1. IrSe2 in Pnma: DFT-r2SCAN volume 20 Å³/atom
2. PuV4N4 in I4/m: DFT-r2SCAN formation energy -1.3 eV/atom
3. CsK2UF6 in R3: r2SCAN+U formation energy -3.3 eV/atom
4. Cr4InAlC2 in P-6m2: DFT-r2SCAN shear modulus 88.0 GPa, Young's modulus 212 GPa, Poisson ratio 0.20, density 6.13 g/cm³, hydrostatic bulk modulus 119 GPa, universal anisotropy index 0.03
5. I6K2LiNa3 in C2/m: r2SCAN+rVV10 mean Bader charge (K) 0.81 e, mean Bader charge (Na) 0.87 e, mean Bader charge (Li) 0.93 e, mean Bader charge (I) -0.86 e
6. C15H10N2OS in P-1: r2SCAN with spin–orbit coupling valence spin splitting 0.00 meV, valence spin splitting coefficient α 0.00 eV Å, conduction spin splitting 0.00 meV, conduction spin splitting coefficient α 0.00 eV Å
7. Pt4GaSn in P4/mmm: DFT-r2SCAN reflectance (450 nm) 55 %, reflectance (550 nm) 57 %, reflectance (633 nm) 57 %, reflectance (650 nm) 58 %
8. YNi4Ga in P-6m2: DFT-r2SCAN permittivity at 633 nm (ε1) -9.6, permittivity at 633 nm (ε2) 20
9. Mg2NiO6W in P2_1/c: r2SCAN+U Neel temperature 19 K, mean field temperature 28 K, Curie Weiss temperature -37 K, magnon bandwidth 8.3 meV, fastest magnon speed 5.4 km/s, slowest magnon speed 3.9 km/s
10. MnRhSe2 in Pmm2: r2SCAN+rVV10 mean Bader basin volume (Mn) 11.7 Å³, mean Bader basin volume (Rh) 18.7 Å³, mean Bader basin volume (Se) 25.9 Å³
11. CaPd6Zr in P4/mmm: DFT-r2SCAN states at the Fermi level per eV per atom of its element (Ca 3d) 0.19, states at the Fermi level per eV per atom of its element (Zr 4d) 0.45, states at the Fermi level per eV per atom of its element (Pd 4d) 0.26
12. NiO8P2Sr in C2/m: r2SCAN+U elastic constant (C44) 52.9 GPa, elastic constant (C55) 50.8 GPa, elastic constant (C66) 62.1 GPa, elastic constant (C15) -19.2 GPa, elastic constant (C25) -17.8 GPa, elastic constant (C35) -17.0 GPa